Calculated properties

compound, system, theory, remark, result
surface reaction CH₃OH_ads → CH₂OH_ads + H_ads on Ru(0001) with 5.9 × 10¹⁴ cm⁻² of preadsorbed O, 1.02 nm² cell, RPBE//rev-vdW-DF2, not checked against measurements, "surface reaction energy ΔE, each adsorbate in its own cell 0.72 eV"
elementary step Al(CH₃)Cl* + * → Al(CH₃)* + Cl* on NiAl(100) with Al termination, -, RPBE//rev-vdW-DF2, this method puts whole depositions too far uphill, "surface reaction energy ΔE, each adsorbate in its own cell -0.64 eV"
H-terminated Ge(100)-(2×1) (one H per dimer atom), "etch step F2(g) → F (on a further Ge) + F (on the site's neighbour H), with the surface's Ge-H (the named bond) parted, which frees HF (the first reaction of F2 near the Ge-H end group's bond of (*Ge)2(*GeH)GeH), 1.28 nm² cell", rev-vdW-DF2//r2SCAN+rVV10, not checked against measurements, ΔE (separated reactants → product) -4.47 eV
pristine β-Ga₂O₃(010), "etch step *OH + *OH → *O + H2O(g) (H2O forming from OH and a neighbouring OH; once the site has reacted with 2 HF), 1.37 nm² cell", HSE06-D3(BJ)//r2SCAN+rVV10, "not checked against measurements; the initial surface may have a lower form; the surface is metastable, as it has a lower form", reaction energy to separated products 2.80 eV
"CH₃CH(CH₃)N* → CH₃C(CH₃)N* + H* on η2-CuAl(001) (Al/Cu-terminated, axis convention b < c < a)", -, RPBE//rev-vdW-DF2, not checked against measurements, "surface reaction energy ΔE, each adsorbate in its own cell -0.44 eV"
α-quartz SiO2(10-10) with 7.6 vicinal silanols per nm², "etch step (*O)3Si(OH) + HF(g) + NH3(g) → (*O)3SiF + H2O(g) + NH3(g) (HF replacing OH, with NH3 as the proton's relay), 1.31 nm² cell", r2SCAN+rVV10, not checked against measurements, energy of reaction for infinitely separated reactants and products 0.03 eV; ΔE_rxn from isolated reactants to adsorbed products (before desorption) -1.28 eV; E_des (both gaseous products together) 1.30 eV
hydroxylated α-Al₂O₃(0001) (15.3 bridging OH nm⁻²), "reaction O-H* + O-Ta(NMe2)4* → (O)2Ta(NMe2)3* + HNMe2 (later ligand exchange; following O-H* + Ta(NMe2)5 → O-Ta(NMe2)4* + HNMe2; the grafted Ta is bonded to one O of the surface), 1.37 nm² cell", r2SCAN+rVV10, not checked against measurements, "reaction energy to the separated products -0.47 eV; reaction energy to separated products at the most favourable site found -0.66 eV; reaction energy to the adsorbed products, before desorption -0.80 eV; energy of desorption of the volatile reaction product 0.33 eV"
reaction Ta(N(CH3)2)5* + H* → Ta(N(CH3)2)4* + HN(CH3)2* on N-terminated ε-TaN(10-11), -, rev-vdW-DF2, this method puts whole depositions too far uphill, "surface reaction energy ΔE, each adsorbate in its own cell -1.59 eV"
reaction MoF₆* + Si* → MoF₅* + SiF* on Mo/Si-terminated tetragonal MoSi₂(110), -, rev-vdW-DF2, this method puts whole depositions too far uphill, "surface reaction energy ΔE, each adsorbate in its own cell -1.94 eV"
the reaction ZrCp2Cl2* + SiCl3* → ZrCp2Cl* + SiCl4* on Si-terminated ZrSi2(021) (axes c < a < b), -, rev-vdW-DF2, this method puts whole depositions too far uphill, "surface reaction energy ΔE, each adsorbate in its own cell 1.32 eV"
the reaction Cu(hfac)(vtms)* → Cu(CF3C(O)CC(CF3)O)(vtms)* + H* on Al/Cu-terminated θ-CuAl2(101), "hfac: hexafluoroacetylacetonate, vtms: vinyltrimethylsilane, SiC5H12", optB88-vdW//rev-vdW-DF2, this method puts whole depositions too far uphill; a bond is so stretched that an adsorbate may be little more than its pieces, "surface reaction energy ΔE, each adsorbate in its own cell 0.25 eV"
H-covered AlN(0001)-(2×2) surface with N adatoms, "reaction CH3(g) + H* → CH4(g) (abstraction by a radical) at a surface N adatom, 1.00 nm² cell", r2SCAN+rVV10, not checked against measurements, "E_rxn (separated products vs. separated reactants) 0.41 eV; energy of reaction from isolated reactants to adsorbed products, before any product desorbs 0.33 eV; desorption energy of the volatile product 0.09 eV"
amorphous Al3O3N, "reaction Al-N + HCl → Al-Cl + H-N of one molecule with one Al-N bond, at one 1.84 Å bond picked as typical, with the attacked Al bonded to 1 O and 3 N, and the leaving N to 4 Al at angles of 102°, 107° and 118° to the bond", rev-vdW-DF2 on r2SCAN+rVV10 geometries, the same calculation in r2SCAN+rVV10 missed its lab check on reaction energies; a learned potential made the glass; other bonds change too; the search is unsure in glasses with a metal; the molecule falls apart with no barrier; the attacked bond doesn't fully break; includes a lasting rearrangement of the glass, reaction energy relative to the gas-phase molecule and the pristine glass (negative = exothermic) 2.74 eV
surface reaction CF₃CHO_ads → CF₃CO_ads + H_ads on Ir(111) with 3.9 × 10¹⁴ cm⁻² of preadsorbed N, 1.03 nm² cell, r2SCAN+rVV10//rev-vdW-DF2, not checked against measurements, "surface reaction energy ΔE, each adsorbate in its own cell -0.55 eV"
H-terminated Si(100)-(2×1) (one H per dimer atom), "etch step H(g) → H (on the site's neighbour Si), with the surface's Si-Si parted (the first reaction of H• near the Si-Si back bond of (*Si)2(*SiH)SiH; biaxially strained by -2%), 1.14 nm² cell", HSE06-D3(BJ)//r2SCAN+rVV10, not checked against measurements, ΔE (separated reactants → product) -0.93 eV
Cl loss from TaCl₅* to give TaCl₄* and Cl* on the Al-terminated (110) facet of Al₃Ta already carrying 4.3 I adatoms per nm², 1.4 nm² cell, RPBE//rev-vdW-DF2, "this method puts whole depositions too far uphill; the layer rearranges into a higher form than its reference, and a lower one may exist; an adsorbed state may be short-lived", "surface reaction energy ΔE, each adsorbate in its own cell 1.19 eV"
(101̄0) face of GaN with no preadsorbed species, "etch step *GaBr + HBr(g) → *GaBr-Br + H (on 1 N), where Br is shared with Ga (HBr splitting its H-Br bond; once the site has reacted with 1 HBr), 0.99 nm² cell", HSE06-D3(BJ)//r2SCAN+rVV10, not checked against measurements; other bonds change too; the product isn't quite the equation's, ΔE (separated reactants → product) -2.84 eV
Ti(CH₃)Cl₃* + H* -> TiCl₃* + CH₄* on Si/Ti-terminated Ti₅Si₃ (0001), -, optB88-vdW//rev-vdW-DF2, this method puts whole depositions too far uphill; the program warned about an electronic state, "surface reaction energy ΔE, each adsorbate in its own cell -0.09 eV"
Si₂N₂O in non-crystalline form, "reaction Si-N + H2S → Si-SH + H-N of one molecule with one Si-N bond, at one 1.72 Å bond picked for a low transition state, with the attacked Si bonded to 1 O and 3 N, and the leaving N to 3 Si at angles of 87° and 122° to the bond", r2SCAN+rVV10, this method missed its lab check on reaction energies; a learned potential made the glass; the attacked bond doesn't fully break, reaction energy relative to the gas-phase molecule and the pristine glass (negative = exothermic) 0.76 eV
splitting of Al(C₂H₅)₂* into Al(C₂H₅)* and C₂H₅* on the Ni₂Al₃(101̄1) surface with aluminum as the outermost layer, -, rev-vdW-DF2, this method puts whole depositions too far uphill, "surface reaction energy ΔE, each adsorbate in its own cell -0.64 eV"
InGaZnO₄ in non-crystalline form, "reaction Ga-O + HBr → Ga-Br + H-O of one molecule with one Ga-O bond, at one 1.87 Å bond picked for a low transition state, with the attacked Ga bonded to 5 O, and the leaving O to 2 Ga and 1 Zn at angles of 115° and 123° to the bond", PBE0-D3(BJ) on r2SCAN+rVV10 geometries, the same calculation in r2SCAN+rVV10 missed its lab check on reaction energies; a learned potential made the glass; other bonds change too; the search is unsure in glasses with a metal; the molecule falls apart with no barrier; the attacked bond doesn't fully break; includes a lasting rearrangement of the glass, reaction energy relative to the gas-phase molecule and the pristine glass (negative = exothermic) -0.49 eV
otherwise H-covered Ge(001)-2×1, "reaction H* + Cl* → HCl(g) (recombinative desorption) at neighbouring atoms of two dimers in one row (Ge-H and Sn-Cl), 2.56 nm² cell", HSE06-D3(BJ)//r2SCAN+rVV10 with a ωB97M-V cluster correction, not checked against measurements, reaction energy to the separated products 2.25 eV
"Ni–CH₂CHCH₂ bond cleavage in adsorbed Ni(CH₂CHCH₂), giving Ni* + CH₂CHCH₂*, on Ni(111)", -, RPBE//rev-vdW-DF2, this method puts whole depositions too far uphill, "surface reaction energy ΔE, each adsorbate in its own cell 0.72 eV"
(0001) face of beta-Si₃N₄ carrying 6.0 OH and 6.0 NH groups per square nanometer, "etch step (*N)2SiF2 + HCl(g) → (*N)SiClF2 + *NH (HCl breaking the Si-N back bond; once the site has reacted with 1 HF; the site also has a dative bond to *NH2), 1.50 nm² cell", HSE06-D3(BJ)//r2SCAN+rVV10, "not checked against measurements; other bonds change too; the surface is metastable, as it has a lower form", product energy relative to the separated reactants at the best site found -1.12 eV
surface dissociation step H₂O* + * → OH* + H* on Al/Ru-terminated RuAl(110), -, rev-vdW-DF2, not checked against measurements, "surface reaction energy ΔE, each adsorbate in its own cell -0.92 eV"
amorphous Zr2Al2O7, "reaction Zr-O + NH3 → Zr-NH2 + H-O of one molecule with one Zr-O bond, at one 2.02 Å bond picked as typical, with the attacked Zr bonded to 7 O, and the leaving O to 1 Al and 2 Zr at angles of 106° and 121° to the bond", PBE0-D3(BJ) on r2SCAN+rVV10 geometries, the same calculation in r2SCAN+rVV10 missed its lab check on reaction energies; a learned potential made the glass; other bonds change too; the search is unsure in glasses with a metal; the attacked bond doesn't fully break; includes a lasting rearrangement of the glass, reaction energy relative to the gas-phase molecule and the pristine glass (negative = exothermic) 1.77 eV
organosilica glass (SiCOH) with Si:CH3 = 3:1 (model composition Si₃₀C₁₀O₅₅H₃₀), "reaction Si-CH3 + HBr → Si-Br + CH4 of one molecule with one Si-CH3 bond, at one 1.83 Å bond picked as typical, with the attacked Si bonded to 3 O and 1 C, and the leaving C to 3 H and 1 Si at angles of 109°, 111° and 112° to the bond", PBE0-D3(BJ) on r2SCAN+rVV10 geometries, the same calculation in r2SCAN+rVV10 missed its lab check on reaction energies; the glass is a bond-switching model, "ΔE_rxn (vs. free molecule + empty glass, by-product removed to the gas phase, negative = favourable) -0.91 eV"
clean bixbyite-type Y₂O₃(111), "etch step *OH + *OH → *O + H2O(g) (H2O forming from OH and a neighbouring OH; once the site has reacted with 2 HCl), 1.94 nm² cell", HSE06-D3(BJ)//r2SCAN+rVV10, not checked against measurements; other bonds change too; the initial surface may have a lower form, "reaction energy (to the separated products, at the best site found) 2.88 eV"
reaction TiCpCl3* + SiCl3* → TiCpCl2* + SiCl4* on Si/Ti-terminated C54-TiSi2(131) (axes a < b < c), -, optB88-vdW//rev-vdW-DF2, this method puts whole depositions too far uphill, "surface reaction energy ΔE, each adsorbate in its own cell 0.98 eV"
"Al(N(CH₃)₂)I* -> Al(N(CH₃)₂)* + I* on D023-ZrAl₃(110), Al terminated", -, r2SCAN+rVV10//rev-vdW-DF2, this method puts whole depositions too far uphill, "surface reaction energy ΔE, each adsorbate in its own cell 0.31 eV"
the reaction Co(cyclo[C(CHCH3)CHCHCHCH])(EtCp)* → Co(EtCp)* + cyclo[C(CHCH3)CHCHCHCH]* on Co/Si-terminated CoSi2(110), -, rev-vdW-DF2, this method puts whole depositions too far uphill, "surface reaction energy ΔE, each adsorbate in its own cell -1.92 eV"
"hydroxylated hexagonal La2O3(0001), with 10.0 OH per nm²", "reaction O-H* + O-AlMe2* → (O)2AlMe* + CH4 (later ligand exchange; following O-H* + AlMe3 → O-AlMe2* + CH4; the grafted Al is bonded to one O and one OH of the surface), 1.20 nm² cell", ωB97M-V//r2SCAN+rVV10, not checked against measurements, "ΔE_rxn (separated products, best site found) -0.30 eV"